Computed values

tetragonal ordered BiSb2O4Br0.5Cl0.5 [I4/mmm, No. 139], lattice fixed to that of In2Sb4O8BrCl; SevenNet-l3i5 (machine-learned potential); bulk modulus 83 GPa
trigonal BiO6PtTl [P312, No. 149], +1.6% equibiaxial strain in (10-10); SOGGA; volume 13.4 Å³ per atom
Mn5Pd [P-62m]; SevenNet-l3i5 (machine-learned potential); elastic constant C44 69.50 GPa; Poisson's ratio (Hill average) 0.373; longitudinal speed of sound in a polycrystal 6.510 km/s; transverse speed of sound in a polycrystal 2.929 km/s; elastic Debye temperature 433.6 K
orthorhombic B2GaIn4P7 [Imm2, No. 44], +1% equibiaxial strain in (010); r²SCAN; volume 20.6 Å³ per atom
VPO5 [P4/nmm]; r2SCAN+D3(BJ); formation energy -2.46 eV per atom; vs measured: VPO5 (phase not stated): formation enthalpy = -1658.5 kJ/mol (298 K)
pyrochlore Ca2O7Ta2, +0.5% axial strain in the [110] direction; PBEsol; calculated smallest direct gap 2.349 eV
hexagonal Ga3Pd2U [P6/mmm, No. 191]; PBEsol (remark: not the ground state); volume 16.9 Å³ per atom
orthorhombic Mo4NbRu [Cmmm, No. 65]; WC; density of states within about 0.2 eV of the Fermi level 0.926 states/eV per atom
monoclinic AlK3P2 [C2/c, No. 15]; MACE-MPA-0+D3(BJ) (machine-learned potential) (remark: doubtful: it relaxed to a cell whose proportions differ from the given one's by over 8%; without LO-TO splitting); highest zone-center phonon 639 cm⁻¹
trigonal ordered In0.875Ga0.125Se0.5S0.5 [P3m1, No. 156], -1.5% equibiaxial strain in (0001); r2SCAN+D3(BJ); electron effective mass 0.19 electron masses
rhombohedral ordered RuSi0.75Ge0.25 [R3, No. 146], +2.4% axial strain in the [1-100] direction; HSE06; calculated smallest direct gap 0.788 eV; energy relative to the unstrained cell 7.247 meV/atom; uniaxial stress, positive in tension 7.220 GPa
ScInGaTiO6 [R3]; mBEEF; density of states within about 0.2 eV of the Fermi level 0.163 states/eV per atom; spin polarisation near the Fermi level 94.91 %; largest spin moment on one atom 0.892 μB
α-GeSe, +0.75% axial strain in the [010] direction; r2SCAN+rVV10; electron effective mass 0.25 electron masses
orthorhombic Mo2TaTe8W [Imm2, No. 44]; optB88-vdW; density of states within about 0.4 eV of the Fermi level 0.350 states/eV per atom
trigonal ordered Zn2Sn0.5Si0.5O4 [P3m1, No. 156]; rigid-ion Morse (force field); lowest optical phonon at the zone centre (negative if imaginary) -79.70 cm⁻¹
orthorhombic AgAuK2S2 [Ama2, No. 40]; PBEsol; density 5.098 g/cm³; mean distance to the nearest neighbour 2.738 Å; lattice constant a 9.241 Å; lattice constant b 14.85 Å; lattice constant c 8.493 Å
tetragonal CoGaMn [I4mm, No. 107]; PET-OMat-S (machine-learned potential); formation energy -0.17 eV per atom
Mg3CdO4 [Cmmm]; HSE06; formation energy -2.28 eV per atom
trigonal MnPt6Sc4Ti [P-3m1, No. 164], lattice fixed to that of Sc4TiMnNi6; r²SCAN; mean distance to the nearest neighbour 2.600 Å; mean distance from the Pt site to its 12 nearest neighbours 2.705 Å
rhombohedral OSc2Zn [R-3m, No. 166]; HSE06 (remark: without LO-TO splitting); highest zone-center phonon 392 cm⁻¹
tetragonal PdTi [P4/nmm, No. 129]; PET-MAD-S 1.6 (machine-learned potential); formation energy -0.55 eV per atom
monoclinic HfO5W [Pm, No. 6]; WC (remark: doubtful: it includes the strain energy of another functional's geometry); formation energy -2.71 eV per atom
SeO4 [C2/c]; r2SCAN+D3(BJ) (remark: not the ground state); calculated band gap 0.85 eV
trigonal Ca2I6Mn [P-31m, No. 162]; rev-vdW-DF2; elastic constant C44 5.09 GPa; largest spin moment on one atom 4.346 μB; magnetocrystalline anisotropy (positive for an easy axis) -0.007 meV/atom; magnetocrystalline anisotropy per volume (positive for an easy axis) -0.028 MJ/m³; orbital moment of the most magnetic element 0.027 μB; Poisson's ratio (Hill average) 0.270
orthorhombic Ag3Cl2S [Immm, No. 71]; vdW-DF-cx; formation energy -0.40 eV per atom
trigonal AsBaMoO6 [P-31c, No. 163]; PBEsol; density of states within about 0.4 eV of the Fermi level 0.197 states/eV per atom; spin polarisation near the Fermi level 1.93 %; largest spin moment on one atom 0.097 μB
triclinic ordered Mg0.5Zn0.25Cd0.25O [P1, No. 1], P1-type ordering; PBEsol; formation energy -1.94 eV per atom
tetragonal AuP2U [I4/mmm, No. 139]; PBEsol+SOC (remark: doubtful); largest spin moment on one atom 0.037 μB
hexagonal Co6Ge6Ti [P6/mmm, No. 191]; PBEsol; density of states within about 0.4 eV of the Fermi level 0.769 states/eV per atom
TiMoN2 [P4/mmm]; MACE-MPA-0 (machine-learned potential); elastic constant C44 38.73 GPa; Poisson's ratio (Hill average) 0.370; longitudinal speed of sound in a polycrystal 7.282 km/s; transverse speed of sound in a polycrystal 3.307 km/s; elastic Debye temperature 518.9 K
Pb3Si3N8 [P-6]; GW (G₀W₀@r2SCAN); calculated band gap 1.13 eV
Mg3Hg3Se4Te2 [P3m1]; PBEsol; density 5.820 g/cm³; mean distance to the nearest neighbour 2.639 Å; lattice constant a 4.389 Å; mean distance from the Hg site to its 4 nearest neighbours 2.708 Å